## SrNiZn in C2/m, No. 12
r2SCAN results
volume: 22 Å^3/atom

## K3FeO5 in I4/mcm, No. 140
r2SCAN+U results
magnetic moment per atom: 0.3 μ_B/atom